formula & symmetry & system & functional & remark & result \\
\hline
fcc Au & - & - & revPBE+D3(BJ) & doubtful & density of states within about 0.4 eV of the Fermi level 0.258 states/eV per atom \\
rhombohedral LaAlFe2O6 & R32 & - & DFT-r2SCAN & - & density of states within about 0.4 eV of the Fermi level 0.267 states/eV per atom; spin polarisation near the Fermi level -15.83 %; largest spin moment on one atom 4.051 μB \\
C11b WSi2 & - & gallium-for-silicon substitution (GaSi), Ga doping level: 10% & DFT-PBEsol & doubtful & density of states within about 0.4 eV of the Fermi level 0.214 states/eV per atom \\
Ta2Nb2As3P & P1 & - & WC & - & density of states within about 0.4 eV of the Fermi level 0.234 states/eV per atom \\
WMoC2 & Pmm2 & B substituting for C (next to 4 Mo and 2 W), 6.25% B & DFT-PBEsol & - & density of states within about 0.4 eV of the Fermi level 0.241 states/eV per atom \\
RhNi5Al6 & P4/mmm & - & DFT-PBEsol & - & density of states within about 0.4 eV of the Fermi level 0.406 states/eV per atom \\
cubic Ba2LiOsO6 & Fm-3m & strontium-for-barium substitution (SrBa), Sr doping level: 12.5% & DFT-PBEsol & doubtful & density of states within about 0.4 eV of the Fermi level 0.393 states/eV per atom \\
Mo3GeSi5 & Fmm2 & neutral Si vacancy (next to 3 Ge, 5 Mo and 2 Si), 27-atom cell & r2SCAN+SOC & - & density of states within about 0.4 eV of the Fermi level 0.381 states/eV per atom \\